According to scalar-relativistic r2SCAN, an isolated pair of neutral Ru and Os atoms (lowest electronic state found, the interaction energy over the bare nuclei's repulsion) (remark: not checked against measurements; lacks spin-orbit coupling, which matters here) has a screening function at r = 1.1 Å of 0.00317, a screening function at r = 1.2 Å of 0.00204, a screening function at r = 1.3 Å of 0.00127, a screening function at r = 1.4 Å of 0.000747, a screening function at r = 1.5 Å of 0.000401 and a screening function at r = 1.6 Å of 0.000176.
At the ωB97M-V//r2SCAN+rVV10 level, the reaction N-H* + Mo(NtBu)2(NMe2)2 → N-Mo(NtBu)(NHtBu)(NMe2)2* (Mo(NtBu)2(NMe2)2 = bis(tert-butylimido)bis(dimethylamido)molybdenum) on AlN(0001) slab in which three of every four top aluminum atoms carry NH2 and the fourth carries NH3 (1.00 nm² of surface per supercell) (remark: not checked against measurements; the polar slab has an unscreened field) shows a reaction energy before product desorption, relative to the separated reactants, with the surface annealed of 0.65 eV.
At the r2SCAN+rVV10 level, the reaction MoCl5 → MoCl4* + Cl* (opening one of the surface's Si-O bonds) on amorphous SiO2 slab terminated by 4.1 F per nm² (1.45 nm² of surface per supercell) (remark: one patch of a glass that a learned potential made; the slab has a lower form) shows a length of the new Mo-O bond in the product of 1.85 Å and a length of the new Cl-Si bond in the product of 2.02 Å.
At the PBE0-D3(BJ) level, the gas-phase reaction S(OMe)2 → S(OMe) + OMe (remark: not checked against measurements) shows a DH_298 (bond dissociation enthalpy) of 249.9 kJ/mol and an entropy change of the reaction at 298 K and 1 bar of 173 J/(mol K).
At the DFT (PBEsol) level, Co lattice sites left vacant at random in cubic CoSi2 (space group #225) (defect-to-lattice-site ratio 5.8:100, corresponding to 17% of the cobalt positions) shows a minimum interatomic distance r_min for Co-Co pairs of 3.53 Å, a closest Co···Si contact of 2.25 Å and a minimum interatomic distance r_min for Si-Si pairs of 2.36 Å.
At the r2SCAN meta-GGA level, a Si vacancy (V_Si) in orthorhombic LuSi (space group #63) shows an Ω_rel (supercell size: 96 sites) of -0.2 Å³.
According to a mean-field microkinetic model on rev-vdW-DF2 (worse than guessing on published processes), thermal ALD of Mo on Mo(110) from MoH2(EtCp)2, then O2, then H2 (doses: 10 Pa for 2 s then 100 Pa for 10 s then 100 Pa for 10 s, with 5 s purges) (remark: this model missed its lab check; the precursor already loosens a ligand as it lands; the model has no sink for the precursor's carbon, so any that stays limits growth; saturation is unsure, as dense layers rebuild the surface; rests on which adsorbates are assumed to crowd each other; the precursor may go on decomposing, so the real window may end far lower; the film may be impure) has a lower limit of the ALD temperature window (scanned from 50 to 400 °C) of 375 °C.
At the PBE0-D3(BJ)/SMD//B3LYP-D4 level, the aqueous-phase hydrolysis of the Si-O linkage by H3O⁺ in the Si(OH)3-OSiH3 cluster representing SiO2 (no further explicit waters, etchant at 1 mol/L, associative path) (remark: this method missed its lab check; the change with temperature is unreliable; with so few waters the separated reactants lie too high, so the etchant seems too reactive) shows a log10 of the per-bond transition state theory rate in s⁻¹ at 80 °C in 1 M etchant of 0.6 and a log10 of the per-bond transition state theory rate in s⁻¹ at 160 °C in 1 M etchant of 1.9.